First-principles data

## GaAlN2 in R3m, O substituting for N (next to 1 Al and 3 Ga), 1 in 16
DFT (PBEsol) results
ΔE_sub: -0.77 eV

## monoclinic Cr7Se8 in C2/m, Br dopant on a Se site (site 1 of 3), 1 of 16 replaced
MS-PBEl results
remark: doubtful: it includes the strain energy of another functional's geometry
ΔE_sub: 1.08 eV

## monoclinic hafnium triselenide (HfSe3) in P21/m, Ge dopant on a Se site (site 1 of 3), 1 of 24 replaced
PET-OMat-S (machine-learned potential) results
remark: doubtful: it includes the strain energy of another functional's geometry
ΔE_sub: 1.64 eV

## Ta2VFe3 in R-3m, W substituting for V, 1 in 4
DFT (PBEsol) results
ΔE_sub: 0.68 eV

## tetragonal germanium(IV) sulfide (GeS2) in I-42d, Re dopant on a Ge site, 1 of 10 replaced
SevenNet-l3i5 (machine-learned potential) results
ΔE_sub: 0.78 eV

## TaCo2 in Fd-3m, Re substituting for Ta, 1 in 8
r2SCAN meta-GGA results
remark: doubtful: it includes the strain energy of another functional's geometry
ΔE_sub: 0.23 eV

## tetragonal Hf2MoPd in P4/mmm, Pb dopant on a Mo site, 1 of 8 replaced
r2SCAN meta-GGA results
ΔE_sub: 0.87 eV

## tetragonal Ca3Mg4Sc in P4/mmm, Na dopant on a Ca site (next to 5 Ca, 8 Mg and 1 Sc), 1 of 12 replaced
r2SCAN meta-GGA results
remark: doubtful: it includes the strain energy of another functional's geometry
ΔE_sub: 0.58 eV

## super-Cmcm indium(III) antimonide, Mn dopant on an In site (site 2 of 2), 1 of 12 replaced
r2SCAN meta-GGA results
remark: doubtful: the cells may differ in a second way, such as a distortion that only some of them made, so their differences needn't come from the stated change
ΔE_sub: 0.34 eV

## tetragonal magnesium germanium diphosphide (MgGeP2) in I-42d, Au dopant on a Ge site, 1 of 8 replaced
DFT (PBEsol) results
ΔE_sub: 2.19 eV

## orthorhombic TaCoSi in Pnma, Al dopant on a Si site, 1 of 8 replaced
DFT (PBEsol) results
ΔE_sub: 1.63 eV

## inverse Heusler Mn2CoGe in F-43m, Zn substituting for Mn (next to 4 Ge and 4 Mn), 1 in 16
PET-OMat-S (machine-learned potential) results
ΔE_sub: 1.04 eV

## rhombohedral HfNb3O6 in R-3, As dopant on an O site (3-fold site), 1 of 24 replaced
DFT (PBEsol) results
remark: doubtful: two programs disagree under PBEsol
ΔE_sub: 6.86 eV

## tetragonal YZrBi in I4/mmm, Sn dopant on a Bi site, 1 of 10 replaced
r2SCAN+rVV10 results
ΔE_sub: 0.00 eV

## tetragonal Rh5Ge7 in I4mm, Si dopant on a Ge site (site 1 of 3), 1 of 21 replaced
DFT (PBEsol) results
ΔE_sub: -0.23 eV

## hexagonal Sc5Si3 in P63/mcm, Bi dopant on a Si site, 1 of 12 replaced
optB88-vdW results
remark: doubtful: it includes the strain energy of another functional's geometry
ΔE_sub: 0.57 eV

## tetragonal Ca4BiTe2I in I4/mmm, Si dopant on a Bi site, 1 of 4 replaced
HSE06 hybrid DFT results
remark: doubtful: it includes the strain energy of another functional's geometry
ΔE_sub: 2.23 eV

## C15 NbCo2 in Fd-3m, V substituting for Co, 1 in 16
rSCAN results
ΔE_sub: -0.69 eV

## H6PNO4 in I-42d, Si substituting for P, 1 in 4
PBEsol+D3(BJ) results
remark: doubtful: it includes the strain energy of another functional's geometry
ΔE_sub: 1.58 eV

## Ca2PdZn4Si3 in P-4m2, Al substituting for Zn (site 1 of 3), 1 in 12
HSE06 hybrid DFT results
ΔE_sub: -0.13 eV

## tetragonal ordered Ba0.5Ca0.5Te2 in P4/nbm, Na dopant on a Ca site, 1 of 8 replaced
DFT (PBEsol) results
ΔE_sub: 1.66 eV

## Bi2Ti4O11 in C2/m, V substituting for Ti (site 2 of 2), 1 in 8
MS-PBEl results
remark: doubtful: it includes the strain energy of another functional's geometry
ΔE_sub: 2.20 eV

## NaCaVO4 in Cmcm, Sn substituting for V, 1 in 4
r2SCAN+D3(BJ) results
ΔE_sub: 7.05 eV

## trigonal Zr6PtSb2 in P31m, Ga dopant on a Sb site, 1 of 12 replaced
HSE06 hybrid DFT results
ΔE_sub: 1.11 eV

## monoclinic ScBiS3 in P21/m, Sb dopant on a S site (next to 3 Bi), 1 of 24 replaced
HSE06 hybrid DFT results
ΔE_sub: 1.70 eV

## tetragonal Sc2NiAl8 in P4/mmm, Lu dopant on a Sc site, 1 of 8 replaced
HSE06 hybrid DFT results
ΔE_sub: 0.25 eV

## monoclinic ZnN4H8Cl2 in C2/m, Br dopant on a Cl site, 1 of 6 replaced
DFT-LDA results
remark: doubtful: it includes the strain energy of another functional's geometry
ΔE_sub: 0.26 eV

## cubic Mn2Co21B6 in Fm-3m, Al dopant on a B site, 1 of 6 replaced
r2SCAN meta-GGA results
ΔE_sub: 2.12 eV

## RuB2 in Pmmn, Al substituting for Ru, 1 in 8
r2SCAN+SOC results
ΔE_sub: 1.76 eV

## 1T-niobium disulphide in P-3m1, Ru dopant on a Nb site, 1 of 9 replaced
PET-MAD-S 1.6 (machine-learned potential) results
remark: doubtful: it includes the strain energy of another functional's geometry
ΔE_sub: 1.70 eV

## monoclinic In8N3P2As3 in Pm, Se dopant on a P site (site 2 of 2), 1 of 4 replaced
r2SCAN meta-GGA results
ΔE_sub: -0.93 eV

## wolframite-type nickel(II) molybdate, Ti dopant on a Mo site, 1 of 8 replaced
HSE06 hybrid DFT results
remark: not the ground state; doubtful: it includes the strain energy of another functional's geometry
ΔE_sub: 0.85 eV